When γ-Li3AsO4 (space group Pnma) is calculated with DFT (PBE) (remark: doubtful), the hole effective mass (harmonic mean over directions) is 3.863 mₑ. We ran r2SCAN+rVV10 on wurtzite CdTe (space group P63mc) (+2% (0001) biaxial strain) and found that its hole effective mass (harmonic mean over directions) is 0.191 mₑ. In experiments on unstrained CdTe (zincblende, F-43m), the hole mass is 0.75 m_e (300 K). We ran DFT (PBE) on wurtzite MgO and found that its hole effective mass (harmonic mean over directions) is 0.942 mₑ. When Cd7S3Se2Te2 (space group Imm2) (+1% (010) biaxial strain) is calculated with DFT (PBE), the hole effective mass (harmonic mean over directions) is 0.392 mₑ, the E(ε) − E(0) is 1.066 meV/atom and the mean biaxial stress (tension positive) is 0.712 GPa. When YScTi2O7 (space group C2) (-2% uniaxial strain along [100]) is calculated with DFT (PBEsol) (remark: doubtful), the hole effective mass (harmonic mean over directions) is 1.536 mₑ. When ClLaTe (space group P4/nmm) ([110] axis strained by -3.6%, remaining dimensions unchanged) is calculated with SCAN, the hole effective mass (harmonic mean over directions) is 0.394 mₑ, the E(ε) − E(0) is 14.86 meV/atom and the σ (uniaxial, tension positive) is -4.772 GPa. We ran DFT (PBEsol) on ordered Ba0.5Ca0.5WO4 (space group I-4) (under an applied pressure of 5 GPa) (remark: doubtful) and found that its hole effective mass (harmonic mean over directions) is 1.782 mₑ. When Al3O6Sc (space group R3) is calculated with vdW-DF (remark: doubtful), the hole effective mass (harmonic mean over directions) is 1.123 mₑ. We ran mBJ on ordered Sn0.5Ge0.5S2 (space group P-3m1) ([11-20]–[0001] shear strain: +1.12%) and found that its hole effective mass (harmonic mean over directions) is 0.986 mₑ. We ran DFT (PBEsol) on ordered LiTa0.5Nb0.5O3 (space group P4/m) (under an applied pressure of 5 GPa) and found that its hole effective mass (harmonic mean over directions) is 1.762 mₑ. When ordered Zn2Ge0.5Si0.5O4 (space group I-4) is calculated with r2SCAN meta-GGA (remark: doubtful), the hole effective mass (harmonic mean over directions) is 2.969 mₑ. When Ba2O6PbW (space group I4/m) is calculated with DFT (PBEsol), the hole effective mass (harmonic mean over directions) is 0.411 mₑ. We ran DFT-LDA on HfO4Sn (space group P-421m) and found that its hole effective mass (harmonic mean over directions) is 1.700 mₑ. We ran LAK on O5PV (space group C2/c) (remark: doubtful) and found that its hole effective mass (harmonic mean over directions) is 2.598 mₑ. When K3Mo2O7Br (space group P63/mmc) is calculated with AM05, the hole effective mass (harmonic mean over directions) is 7.944 mₑ. We ran PBEsol+D3 on Cl2Mg (space group P42/mnm) (+2% (001) biaxial strain) and found that its hole effective mass (harmonic mean over directions) is 1.474 mₑ, its E(ε) − E(0) is 3.538 meV/atom and its mean biaxial stress (tension positive) is 1.385 GPa.